HSE06+D3 run on Te₂Se in P6₃mc, +3% uniaxial strain along [0001], other dimensions held finished: electron effective mass = 0.12 electron masses
hybrid DFT (HSE06) run on CsNiIrCl₆ in P312 (remark: doubtful) finished: electron effective mass = 3.09 electron masses